{"formula": "amorphous Ga-Zn oxide (Ga:Zn = 1:5)", "case": "Zn atom (bonded to 4 O at 1.90 to 2.09 Å) (the lower in coupling of 2 such), defect-free, quenched sample 5", "xc": "r²SCAN with semicore states", "remark": "such values missed their lab check; a learned potential made the glass", "C_Q (e²qQ/h) of ⁶⁷Zn [MHz]": -26.9}
{"formula": "amorphous In-Ga-Zn oxide (In:Ga:Zn = 5:1:6)", "case": "Zn atom (bonded to 4 O at 1.88 to 2.03 Å), defect-free, quenched sample 6", "xc": "r²SCAN with semicore states", "remark": "such values missed their lab check; a learned potential made the glass", "C_Q (e²qQ/h) of ⁶⁷Zn [MHz]": -22.8}
{"formula": "non-crystalline Ga-Zn oxide of metal composition Ga:Zn = 2:1", "case": "Zn atom (bonded to 4 O; 3.14 Å from the defect) at interstitial H (charge -1; as H on metal; nearest metals Ga at 1.5 Å, Ga at 2.6 Å, Ga at 2.8 Å, Ga at 3.1 Å and Zn at 3.1 Å)", "xc": "DFT-r2SCAN", "remark": "such values missed their lab check; a learned potential made the glass; usually not the lowest form at this charge; includes a lasting rearrangement of the glass; the sign means little, as η is near 1", "C_Q (e²qQ/h) of ⁶⁷Zn [MHz]": -15.8, "η (EFG)": 0.99}
{"formula": "amorphous Ga-Zn oxide (Ga:Zn = 1:2)", "case": "Zn atom (bonded to 4 O; to 5 O without the defect; 2.65 Å from the defect) at interstitial H (charge -1; as a hydroxyl; nearest metals Zn at 2.4 Å, Zn at 2.6 Å, Zn at 2.6 Å, Zn at 2.6 Å and Zn at 2.7 Å)", "xc": "LAK on r²SCAN geometries", "remark": "such values missed their lab check; a learned potential made the glass; metals trap two of the electrons, and in HSE06 such forms are almost never as stable as charge +1; includes a lasting rearrangement of the glass", "C_Q (e²qQ/h) of ⁶⁷Zn [MHz]": 24.5}